[HSE06] beta-Si3N4 (P63/m), C on Si's site next to C on Si's site, in its lowest form at each charge (remark: not checked against measurements): ΔV_rel (q = -2, EF = EV) = -7.8 Å³, relaxation volume in charge state -2 with the Fermi level at the conduction band minimum = -12.2 Å³, linear strain dependence of the formation energy under in-plane biaxial tension on (001), defect charge -2, Fermi level pinned at the valence band edge = 368 meV/%, rate of change of the formation energy with uniaxial-stress tensile strain along [100], q = -2, Fermi energy at the valence band edge, lowest value over orientations = 40 meV/%, strain coefficient of the formation energy (tension positive) for uniaxial loading along [100] with free lateral relaxation, most positive over orientations, charge -2, Fermi level at EV = 230 meV/%
[r2SCAN+rVV10] OH-terminated α-cristobalite SiO2(101) with 4.9 single Si-OH groups per nm², band of the antisymmetric C-H stretch of CH3 bonded to Si (6 modes per cell) at the reacting site before the step O-SiMe3* + GaMe3 → O-GaMe2* + SiMe4 (earlier: SiMe3(NMe2) binds at O-H and loses NMe2 as HNMe2), lateral cell size 1.6 nm²: average bond length for the stretching mode = 1.095 Å, Cartesian IFC between the bonded atoms in the bond direction = 30.0 eV/Å²
[LAK on r2SCAN geometries] non-crystalline Ga-Zn oxide of metal composition Ga:Zn = 1:5, Zn atom (bonded to 4 O; 2.31 Å from the defect) at interstitial H (charge -1; as a hydroxyl; nearest metals Zn at 2.2 Å, Zn at 2.3 Å, Zn at 2.3 Å, Zn at 2.4 Å and Zn at 2.5 Å) (remark: such values missed their lab check; a learned potential made the glass; it may ionize in a larger cell; metals trap two of the electrons, and in HSE06 such forms are almost never as stable as charge +1): ⁶⁷Zn NQCC (C_Q) = -20.8 MHz
[PBEsol ΔSCF on r2SCAN+rVV10 geometries] pristine MgO(100), surface Mg atom (bonded to 5 O, and to F of the adsorbate; 0.2 Å above the adsorbate-free surface's top heavy atom; one of 2 alike) beside reacted NF3 (split into FN (on Mg and O) and 2 × F (on Mg)), adsorption density 0.71 nm⁻² (remark: its lab check passed, but had no case like this; its calibration, in a metal, may not carry over; other products may be lower): Mg 2p3/2 BE (vs. E_vac of the adsorbate-free surface, one-point calibration to experiment) = 53.57 eV
[r²SCAN] alpha-calcium fluoride, F interstitial, M_tot = 1 μ_B at q = 0, M_tot = 0 μ_B at q = -1 (remark: from an extrapolated curve; such values missed their lab check): energy released on relaxing charge state 0 from the equilibrium geometry of charge state -1 to its own = 1.63 eV, Huang–Rhys factor on the q = 0 potential energy surface, starting from the q = -1 structure = 41
[r2SCAN+rVV10] F replacing one S atom in isolated 1L puckered GeS (remark: a lower bound, as the guest's own compounds aren't counted; not checked against measurements): defect formation energy in the neutral charge state, Ge-rich limit, F2 gas as the F reservoir = -1.58 eV, defect formation energy in the neutral charge state, S-rich limit, F2 gas as the F reservoir = -1.26 eV
[PBEsol] molybdenum disilicide (No. 139), Mo randomly substituted for Si, 9% Si-site defects, equivalent to 5.8 in every 100 lattice sites, spins initialized ferromagnetically (remark: run without spin, though such a defect may be magnetic; relaxed without spin): approximate percentage of the projected density of states at EF on Mo atoms = 88 %, approximate percentage of the projected density of states at EF on Si atoms = 12 %
[PBEsol ΔSCF on r2SCAN+rVV10 geometries] pristine Si0.5Ge0.5(100) with buckled dimers in a p(2×2) arrangement, C atom (bonded to 3 H and Si; one of 3 alike) of intact adsorbed SiMe3Cl, adsorption density 0.82 nm⁻² (remark: its lab check passed, but had no case like this; one random arrangement of the alloy; at best metastable, as a reacted form is lower): C 1s BE (vs. E_vac of the adsorbate-free surface, one-point calibration to experiment) = 289.67 eV